Calculated properties

According to r²SCAN+D3(BJ), SnGeO₄ [C2/m] has a theoretical minimum direct band gap of 3.132 eV. According to PET-OMat-S (machine-learned potential), MnGaSn [I4/mmm] has a V/N of 17.8 Å³ per atom.